DFT results

amorphous InGaZnO4, O atom (bonded to 1 In, 1 Ga and 1 Zn; 1.78 Å from the defect) at interstitial H (charge -1; as a hydroxyl; nearest metals Zn at 2.4 Å, Ga at 2.7 Å, In at 2.8 Å, In at 2.9 Å and Zn at 3.3 Å)
functional: LAK on r2SCAN geometries
remark: such values missed their lab check; a learned potential made the glass; metals trap two of the electrons, and in HSE06 such forms are almost never as stable as charge +1; includes a lasting rearrangement of the glass
quadrupole coupling C_Q of ¹⁷O: -3.49 MHz